First-principles data

At the r²SCAN level, the F dopant at the O site of amorphous In-Ga-O with cation ratio In:Ga = 2:1 (O site, first coordination shell in the undefected structure: 2 Ga (1.86, 1.94 Å) + 1 In (2.26 Å)) (remark: a learned potential made the glass; not checked against measurements; one site in one model; in a larger cell the conduction band may take its electrons; includes a lasting rearrangement of the glass) shows a trap depth E_c − E_t (+1/-1) of -1.38 eV.
At the r²SCAN level, the F dopant at the O site of amorphous In-Ga-O with cation ratio In:Ga = 1:5 (O site, first coordination shell in the undefected structure: 2 Ga (1.84, 1.87 Å) + 1 In (2.09 Å)) (remark: a learned potential made the glass; not checked against measurements; one site in one model; in a larger cell the conduction band may take its electrons; includes a lasting rearrangement of the glass) shows a trap depth E_c − E_t (+1/-1) of -0.61 eV.